DFT results

Q: What does hybrid DFT (HSE06) give for a Si(Hf)-O(i) pair in ferroelectric orthorhombic HfO2 (charge -1, spin 1/2, about C1 symmetry, nucleus: O with 1 O at 1.98 Å and 3 Hf at 2.03 to 2.19 Å, 1.98 Å from the atom with the most spin) (remark: this charge is never the stable one; the electron may be partly the host's own)?
A: The net p spin on the atom (in its PAW sphere) is 0.399 electrons.

Q: What does hybrid DFT (HSE06) give for a Ge(Si)-Mg(Si) pair in beta-Si3N4 (charge -1, spin 1/2, about Cs symmetry, nucleus: N with 3 Si at 1.74 to 1.77 Å, 2.85 Å from the atom with the most spin, mean of 2 alike)?
A: The net p spin on the atom (in its PAW sphere) is 0.056 electrons.

Task: estimate the hybrid DFT (HSE06) result for the Ca(Ga) defect in monoclinic Ga2O3 (charge +1, spin 1, on the Ga site with 6 O at a mean 2.00 Å, about C1 symmetry, nucleus: O with 3 Ga at 1.84 to 1.98 Å, 2.73 Å from the atom with the most spin).
Answer: net p spin on the atom (in its PAW sphere) 0.081 electrons

Q: What does hybrid DFT (HSE06) give for a C(Al)-Mg(Al) pair in alpha-Al2O3 in R-3c (charge +3, spin 3/2, about C1 symmetry, nucleus: O with 3 Al at 1.87 to 2.01 Å, 2.75 Å from the atom with the most spin) (remark: the ground state is unsure)?
A: The net p spin on the atom (in its PAW sphere) is 0.596 electrons.

Q: What does hybrid DFT (HSE06) give for Cu on Zn's site next to N on O's site in wurtzite ZnO in P63mc (charge +3, spin 1/2, about Cs symmetry, nucleus: O with 1 Cu at 1.81 Å and 3 Zn at 1.96 to 2.02 Å, 2.84 Å from the atom with the most spin, mean of 2 alike) (remark: may be spin-contaminated)?
A: The net p spin on the atom (in its PAW sphere) is -0.039 electrons.

Task: estimate the hybrid DFT (HSE06) result for the Ru(Ti) defect in antiferrodistortive SrTiO3 (charge +1, spin 3/2, about C1 symmetry, nucleus: O with 1 Ru at 1.91 Å, 1 Ti at 2.06 Å and 2 Sr at 2.68 Å, 1.91 Å from the atom with the most spin) (remark: some of the distortion may be the host's own).
Answer: net p spin on the atom (in its PAW sphere) 0.120 electrons

Q: What does hybrid DFT (HSE06) give for a B(Al)-Hf(Al) pair in w-AlN (charge 0, spin 1/2, about C1 symmetry, nucleus: N with 4 Al at 1.89 to 1.92 Å, 3.54 Å from the atom with the most spin)?
A: The net p spin on the atom (in its PAW sphere) is 0.015 electrons.

Q: What does hybrid DFT (HSE06) give for a Ge(Y)-Zr(Y) pair in cubic Y2O3 (charge +1, spin 1/2, on the Y site with 6 O at a mean 2.28 Å and the Y site with 6 O at a mean 2.28 Å, about C1 symmetry, nucleus: O with 1 Ge at 1.85 Å and 3 Y at 2.34 to 2.52 Å, 1.85 Å from the atom with the most spin) (remark: this charge is never the stable one)?
A: The net p spin on the atom (in its PAW sphere) is 0.063 electrons.

Q: What does hybrid DFT (HSE06) give for Si on La's site next to interstitial O in hexagonal La2O3 in P-3m1 (charge 0, spin 1/2, about C1 symmetry, nucleus: O with 1 O at 2.20 Å and 5 La at 2.49 to 2.84 Å, with the most spin) (remark: this charge is never the stable one)?
A: The net p spin on the atom (in its PAW sphere) is 0.467 electrons.

Task: estimate the hybrid DFT (HSE06) result for a F(O)-N(O) pair in sinoite (Si2N2O) (charge +1, spin 1/2, about Cs symmetry, nucleus: N with 3 Si at 1.72 to 1.73 Å, 2.76 Å from the atom with the most spin, mean of 2 alike).
Answer: net p spin on the atom (in its PAW sphere) 0.023 electrons

Task: estimate the hybrid DFT (HSE06) result for a C(O)-Hf(Zr) pair in m-ZrO2 (charge +1, spin 1/2, on the O site with 3 Zr at a mean 2.09 Å, about C1 symmetry, nucleus: O with 2 Zr at 2.06 to 2.11 Å and 1 Hf at 2.08 Å, 2.77 Å from the atom with the most spin).
Answer: net p spin on the atom (in its PAW sphere) 0.018 electrons

Task: estimate the hybrid DFT (HSE06) result for an Al(B)-Be(B) pair in h-BN in P63/mmc (at the measured lattice, charge 0, spin 1/2, about C1 symmetry, nucleus: Be with 3 N at 1.54 to 1.59 Å, part of the defect, 1.59 Å from the atom with the most spin).
Answer: net p spin on the atom (in its PAW sphere) 0.002 electrons

Task: estimate the hybrid DFT (HSE06) result for a N(O)-Zn(In) pair in c-In2O3 (charge -1, spin 1/2, on the In site with 6 O at a mean 2.19 Å, about C1 symmetry, nucleus: O with 3 In at 2.13 to 2.22 Å and 1 Zn at 2.20 Å, 2.92 Å from the atom with the most spin).
Answer: net p spin on the atom (in its PAW sphere) 0.019 electrons

Q: What does hybrid DFT (HSE06) give for a Si(Hf)-Si(Hf) pair in ordered Hf0.5Zr0.5O2 in Pc (polar orthorhombic phase, Hf and Zr in alternate (001) planes, charge +1, spin 1/2, about C1 symmetry, nucleus: O with 1 Si at 1.75 Å and 2 Zr at 2.18 to 2.32 Å, 2.21 Å from the atom with the most spin) (remark: a lower, rearranged state exists)?
A: The net p spin on the atom (in its PAW sphere) is 0.207 electrons.

Task: estimate the hybrid DFT (HSE06) result for a Li(Ga)-Zn(Ga) pair in hexagonal GaN (charge -1, spin 1, about Cs symmetry, nucleus: N with 3 Ga at 1.91 to 1.92 Å and 1 Zn at 2.03 Å, 5.32 Å from the atom with the most spin).
Answer: net p spin on the atom (in its PAW sphere) 0.055 electrons

Task: estimate the hybrid DFT (HSE06) result for a Ga(Ge)-V(O) pair in tetragonal GeO2 (charge 0, spin 1/2, about Cs symmetry, nucleus: O with 2 Ge at 1.86 to 1.88 Å and 1 Ga at 1.89 Å, 1.86 Å from the atom with the most spin) (remark: this charge is never the stable one).
Answer: net p spin on the atom (in its PAW sphere) 0.054 electrons

Q: What does hybrid DFT (HSE06) give for Al on Sn's site next to Nb on Sn's site in rutile SnO2 in P42/mnm (charge +1, spin 1/2, about Cs symmetry, nucleus: O with 1 Al at 1.93 Å and 2 Sn at 2.10 Å, 2.69 Å from the atom with the most spin, mean of 2 alike)?
A: The net p spin on the atom (in its PAW sphere) is 0.040 electrons.

Q: What does hybrid DFT (HSE06) give for the Be(Si) defect in 3C-SiC in F-43m (3C polytype, charge -1, spin 1/2, about C3v symmetry, nucleus: Be with 3 C at 1.82 to 1.83 Å, part of the defect, 2.3 Å from the atom with the most spin)?
A: The net p spin on the atom (in its PAW sphere) is 0.019 electrons.